Simulation summary

compound; symmetry; system; theory; remark; isotropic ⁶⁹Ga hyperfine coupling a [MHz]; axial ⁶⁹Ga hyperfine coupling b (A∥ = a + 2b) [MHz]
wurtzite GaN; P63mc; interstitial Mo, charge +2, spin 1, about Cs symmetry, nucleus: Ga with 4 N at 1.94 to 1.96 Å, 3.68 Å from the atom with the most spin, mean of 2 alike; DD-PBE0 on HSE06 geometries; the isotropic part lacks core polarization; 30.4; 1.78
zinc-blende GaAs; F4̄3m; nearest-neighbor B(Ga)–Va(Ga) pair, charge -2, spin 1/2, about Cs symmetry, nucleus: Ga with 4 As at 2.45 to 2.49 Å, 6.1 Å from the atom with the most spin, mean of 2 alike; PBEsol on HSE06 geometries; the isotropic part lacks core polarization; 42.3; 5.70
β-Ga₂O₃; -; nearest-neighbor Li(Ga)–N(O) pair, charge +2, spin 1/2, on the Ga site with 4 O at a mean 1.84 Å and the O site with 3 Ga at a mean 1.87 Å, about C1 symmetry, nucleus: Ga with 6 O at 1.91 to 2.17 Å, 3.03 Å from the atom with the most spin; r2SCAN on HSE06 geometries; "the isotropic part lacks core polarization; in a test radical the isotropic part was over 25% off the all-electron value"; 48.4; 4.50
zinc-blende GaP; -; Hf(Ga), charge 0, spin 1/2, about D2 symmetry, nucleus: Ga with 4 P at 2.35 to 2.36 Å, 7.74 Å from the atom with the most spin, mean of 4 alike; PBEsol on HSE06 geometries; the isotropic part lacks core polarization; 11.7; 0.41
baddeleyite (ZrO₂); -; nearest-neighbor C(O)–Ga(Zr) pair, charge 0, spin 1/2, on the O site with 3 Zr at a mean 2.09 Å, about C1 symmetry, nucleus: Ga with 3 O at 1.86 to 1.99 Å and 1 C at 1.92 Å, part of the defect, 1.92 Å from the atom with the most spin; PBEsol on HSE06 geometries; "this charge is never the stable one; the isotropic part lacks core polarization"; -130; 5.51
alpha-Al₂O₃; -; nearest-neighbor C(O)–Ga(Al) pair, charge +3, spin 1/2, about C1 symmetry, nucleus: Ga with 5 O at 1.91 to 2.05 Å and 1 C at 2.12 Å, part of the defect, 2.12 Å from the atom with the most spin; DD-PBE0 on HSE06 geometries; the isotropic part lacks core polarization; 91.6; 19.2
HfZrO4; Pc; C on O's site next to Ga on Hf's site, polar orthorhombic phase, Hf and Zr in alternate (001) planes, charge 0, spin 1/2, on the O site with 2 Hf and 1 Zr at a mean 2.11 Å, about C1 symmetry, nucleus: Ga with 3 O at 1.83 to 1.97 Å and 1 C at 1.90 Å, part of the defect, 1.9 Å from the atom with the most spin; HSE06; "this charge is never the stable one; the isotropic part lacks core polarization"; -227; 7.60